Mn2Na3O5 (space group P-1, No. 2) / r2SCAN / net magnetic moment μ 0.00 μ_B/atom
Re2Hg3O8S2 (space group R-3m, No. 166), compare: mixture / PBEsol against the same mixture / energy above the competing phase assemblage at the GGA-PBEsol level 57 meV/atom